First-principles data

At the DFT (PBEsol) level, tetragonal GaAg3Te4 in I-42m shows an elastic constant C33 of 60.69 GPa, an elastic constant C44 of 11.39 GPa and a Poisson's ratio (Hill average) of 0.429.

According to r2SCAN+D3(BJ), trigonal TeSe2 in P-3m1 has an energy relative to the P41212 structure of -116.3 meV/atom.

At the DSH level, triclinic C4Br4S3 in P-1 ((010)-plane biaxial strain: +0.75%) shows a calculated band gap of 4.0 eV.

At the SevenNet-l3i5 (machine-learned potential) level, hexagonal Al3CrZr3Si2 in P-62m shows a lowest optical phonon at the zone centre (negative if imaginary) of 124.0 cm⁻¹.

According to PET-OMAD-S (machine-learned potential), tetragonal Ag4PdCa5 in P4/mmm has a bulk modulus of 44 GPa.

At the SevenNet-l3i5 (machine-learned potential) level, Ti2Ag2ZnF14 in C2/m shows a bulk modulus of 74 GPa.

At the r2SCAN meta-GGA level, Fe2Al3 in I4/mmm shows a lattice constant a of 2.917 Å, a lattice constant c of 14.21 Å, a density of 5.292 g/cm³ and a mean distance to the nearest neighbour of 2.428 Å.

According to RPA@r2SCAN, orthorhombic PdSi2 in Pnnm has an energy relative to the C2/m structure of -63.52 meV/atom.

At the r2SCAN meta-GGA level, monoclinic Pb3Sc6Cd2Mg in C2/m shows a bulk modulus of 67 GPa.

According to PBEsol+DMFT, monoclinic FeS2I in C2/m (under biaxial strain of +4.5% in the (001) plane, other dimensions fixed) has a largest lasting moment of a d shell in the paramagnet of 0.875 μB, a largest instantaneous moment of a d shell of 1.785 μB and a mass enhancement of the quasiparticles of 1.882.

At the MACE-MPA-0 (machine-learned potential) level, rhombohedral Al7NP6 in R3m shows a formation energy of -0.6 eV/atom.

At the r2SCAN meta-GGA level, orthorhombic BaSi2 (under biaxial strain of +3.6% in the (100) plane, other dimensions fixed) shows a hole mass (harmonic mean over directions) of 0.577 m_e, an energy relative to the unstrained cell of 17.67 meV/atom and a mean in-plane stress, positive in tension of 2.521 GPa.

According to r2SCAN meta-GGA, orthorhombic BiCu6SbSe8 in Amm2 ((001)-plane biaxial strain: +3.6%) (remark: doubtful: the average over energy may be far from the value at the Fermi level itself, and can even change the other way) has a density of states within about 0.4 eV of the Fermi level of 0.563 states/eV per atom.

At the PBEsol+SOC level, rhombohedral CoLa2MgO6 in R-3 (-0.8% axial strain in the [0001] direction) shows a density of states within about 0.2 eV of the Fermi level of 0.556 states/eV per atom, a largest spin moment on one atom of 0.743 μB and a largest orbital moment on one atom, in size of 0.070 μB.

According to HSE06 hybrid DFT, tetragonal Cu2GdP2 in I4/mmm has a density of states within about 0.2 eV of the Fermi level of 0.241 states/eV per atom, a spin polarisation near the Fermi level of 3.61 % and a largest spin moment on one atom of 6.907 μB.

According to PET-OMAD-S (machine-learned potential), BaPtSi3 in I4mm has a lowest optical phonon at the zone centre (negative if imaginary) of 111.9 cm⁻¹.